Computed values

| Compound | Space group | Method | Result |
|---|---|---|---|
| tetragonal BaPa4O10 | No. 139 | HSE | largest absolute integrated magnetization in any Pa atomic sphere 0.65 Bohr magnetons |
| monoclinic CuNi2(SeO3)2Cl2 | No. 12 | HSE | largest absolute integrated magnetization in any Ni atomic sphere 1.71 Bohr magnetons; largest absolute integrated magnetization in any Cu atomic sphere 0.74 Bohr magnetons |
| tetragonal SrN2 | No. 139 | HSE | largest absolute integrated magnetization in any N atomic sphere 0.29 Bohr magnetons |
| cubic Sr2AlUO6 | No. 225 | HSE | largest absolute integrated magnetization in any U atomic sphere 0.85 Bohr magnetons |